PET-OMAD-S+D3(BJ) (machine-learned potential) gives Al2GaIn2BAs6 [P1, #1] (ordered P1 structure with 60% unlike-atom pairs) a formation enthalpy of -0.11 eV/atom.
SevenNet-l3i5 (machine-learned potential) gives ScSeS [P-1, #2] (remark: without LO-TO splitting) a highest Γ-point phonon frequency of 283 cm-1.
mBEEF predicts that Ca8Te3SeCl8 [C2/m] (remark: doubtful: it includes the strain energy of another functional's geometry) has a formation enthalpy of -2.14 eV/atom.
TPSS gives V3Cd2O8 [C2/m, #12] a theoretical bandgap of 0.17 eV.
r²SCAN predicts that Ni2Fe3Mn2 [I4mm, #107] (biaxial ε∥ = -1%, (110) plane) (remark: doubtful: the average over energy may be far from the value at the Fermi level itself, and can even change the other way) has a density of states N(E) averaged over approximately EF ± 0.2 eV of 0.864 states/eV per atom.
r²SCAN gives Ni2Au6Ta [C2/m, #12] a formation enthalpy of -0.01 eV/atom.
GGA-PBEsol predicts that MoNi7 [P-6m2] (-0.5% biaxial strain in the (0001) plane) has a mean atomic volume of 10.8 Å3/atom.
HSE gives YMnFeGe2 [I-4m2] (+1.5% biaxial strain in the (001) plane, other dimensions held) a theoretical bandgap of 0.00 eV.
GGA-PBEsol gives Mg2Si2SbPAs2 [C2, #5] a me* of 0.27 m_e.
r²SCAN gives C8H4Cr2O8P2 [Cmce] (remark: doubtful) a hole conductivity effective mass (directional harmonic mean) of 5.330 m_e.
PET-OMat-S (machine-learned potential) predicts that CoV7 [Im-3m, #229] has a mean atomic volume of 12.9 Å3/atom.
r2SCANh predicts that Ca3Al3Si2TaO14 [P321] has a theoretical Eg^dir of 6.271 eV.
HSE06+D3(BJ) gives Sn4HfS4Se6 [P3m1, #156] (biaxial ε∥ = +1%, (0001) plane) a theoretical bandgap of 1.32 eV.
mBEEF predicts that Zr3S2Se2Te2 [P3m1] (P3m1 order with 18% unlike pairs) has a density of states N(E) averaged over approximately EF ± 0.4 eV of 0.360 states/eV per atom.
r²SCAN gives Ag5MgSr [I-4m2, #119] a formation enthalpy of -0.20 eV/atom.
HSE predicts that Al2Zr5Ge3 [R-3m, #166] has a density of states N(E) averaged over approximately EF ± 0.2 eV of 0.347 states/eV per atom.
GGA-PBEsol predicts that SnCd2S3 [Immm, #71] has a density of states N(E) averaged over approximately EF ± 0.2 eV of 0.139 states/eV per atom, a Hill-averaged shear modulus GH of 31.74 GPa, an E_VRH of 83.14 GPa, an isotropic Poisson ratio (VRH) of 0.310, an aggregate compressional wave velocity VP of 4.455 km/s and a polycrystalline transverse sound velocity of 2.338 km/s.
PBEsol+DMFT predicts that Cu3Ni4 [I4/mmm, #139] (at the lattice parameters of Zn4Cu3) has a largest long-lived d-shell local moment in the paramagnetic state of 0.429 μB, a maximum equal-time d-shell moment of 1.030 μB and an effective mass enhancement of 2.805.
rVV10 gives C4H4N6S5 [P21/c, #14] a me* of 2.01 m_e.
PET-OMat-S (machine-learned potential) gives Al5As2Sb3 [R-3m] (+2% uniaxial strain along [0001], other dimensions held) an E_strained − E_unstrained of 1.808 meV per atom and a σ (uniaxial, tension positive) of 1.298 GPa.
PET-MAD-S 1.6 (machine-learned potential) predicts that TcCsBr6 [R-3m, #166] has an elastic stiffness c11 of 21.87 GPa, an elastic stiffness c12 of 11.80 GPa, an elastic stiffness c13 of 6.65 GPa, an elastic stiffness c33 of 28.26 GPa and an elastic stiffness c44 of -1.98 GPa.
r²SCAN gives TaSn2AlO6 [Fm-3m, #225] (remark: doubtful) an extinction coefficient k at 589 nm of 0.004.
r²SCAN predicts that Re7Nb2 [P-3m1, #164] (at the lattice parameters of V2Re7) has a density of states N(E) averaged over approximately EF ± 0.2 eV of 0.735 states/eV per atom.
r²SCAN predicts that MoV4Ti [F-43m, #216] has an aggregate compressional wave velocity VP of 5.880 km/s, a polycrystalline transverse sound velocity of 2.094 km/s and a θD^el of 291.5 K.
GGA-PBEsol predicts that ZrScP4 [P6/mmm] (remark: without LO-TO splitting) has a highest Γ-point phonon frequency of 266 cm-1.
r²SCAN predicts that CdHg4Se3STe [C2221] (+1% biaxial strain in the (010) plane) has a maximum first-shell Te–neighbour separation r_max of 2.817 Å and a strain perpendicular to the (010) plane of -1.512 %.
GGA-PBEsol gives Al2CuPSe2 [I-4m2, #119] an elastic stiffness c13 of 62.91 GPa, an elastic stiffness c33 of 105.1 GPa, an elastic stiffness c44 of 42.70 GPa, an isotropic Poisson ratio (VRH) of 0.315, an aggregate compressional wave velocity VP of 5.497 km/s and a polycrystalline transverse sound velocity of 2.860 km/s.
rVV10 predicts that SnCuO2 [C2/m, #12] (biaxial ε∥ = -3%, (010) plane) has a mean atomic volume of 16.7 Å3/atom.
HISS gives TaSn3TeSe7 [Pm, #6] a theoretical bandgap of 0.00 eV.
MACE-MPA-0 (machine-learned potential) predicts that ZnPt2Si [P21/m, #11] has a mean atomic volume of 15.9 Å3/atom.
TASK gives LiICl2 [P63/mmc, #194] (at a pressure of 1 GPa) an onset of the high-absorption region (α ≥ 10/μm) of 4.205 eV, a reflectance R at λ = 589 nm of 11.12 %, a RI at 589 nm of 2.000, an extinction coefficient k at 589 nm of 0.012, a RI at 193 nm of 1.067 and an extinction coefficient k at 193 nm of 0.422.
HSE predicts that HgLi2GeS2Se2 [Fmm2, #42] (biaxial ε∥ = +1%, (001) plane) has a maximum first-shell S–neighbour separation r_max of 2.643 Å and a strain perpendicular to the (001) plane of -1.232 %.